DFT results

MgZnO2 (space group P-4m2)
functional: r²SCAN
directionally averaged lattice thermal conductivity κ_L at room temperature: 44.85 W/m-K
in-plane (⊥ c) lattice thermal conductivity at room temperature: 49.34 W/m-K
κ_L,c(300 K): 35.88 W/m-K
direction-averaged lattice contribution to the thermal conductivity at room temperature with every element isotopically pure: 49.05 W/m-K

Li2SiO3 (space group Cmc21)
functional: PET-MAD-S 1.6 (machine-learned potential)
directionally averaged lattice thermal conductivity κ_L at room temperature: 12.85 W/m-K
direction-averaged lattice contribution to the thermal conductivity at room temperature with every element isotopically pure: 13.03 W/m-K

lonsdaleite silicon
functional: PET-OMAD-S (machine-learned potential)
directionally averaged lattice thermal conductivity κ_L at room temperature: 91.87 W/m-K
in-plane (⊥ c) lattice thermal conductivity at room temperature: 95.27 W/m-K
κ_L,c(300 K): 85.09 W/m-K
direction-averaged lattice contribution to the thermal conductivity at room temperature with every element isotopically pure: 96.16 W/m-K
lab value: Si (diamond cubic, Fd-3m): thermal conductivity 150 W/(m K) (300 K); Si (diamond, Fd-3m): thermal conductivity 1.48 W/(cm K) (300 K), thermal conductivity 148 W/(m K)

BaCu2O2 (space group I41/amd), at 9 GPa
functional: r²SCAN
directionally averaged lattice thermal conductivity κ_L at room temperature: 3.030 W/m-K
in-plane (⊥ c) lattice thermal conductivity at room temperature: 3.423 W/m-K
κ_L,c(300 K): 2.244 W/m-K
direction-averaged lattice contribution to the thermal conductivity at room temperature with every element isotopically pure: 3.041 W/m-K